Calculated properties

At the HSE06 on r2SCAN geometries level, an O atom (bonded to 2 Ga and 1 Zn; 2.48 Å from the defect) at interstitial H (charge -1; as H on metal; nearest metals Ga at 1.7 Å, In at 2.3 Å, Ga at 2.5 Å, Ga at 2.6 Å and Zn at 3.1 Å) in amorphous InGaZnO4 (cooled at 270 K/ps) (remark: such values missed their lab check; a learned potential made the glass; usually not the lowest form at this charge) shows a quadrupole coupling C_Q of ¹⁷O of 5.12 MHz.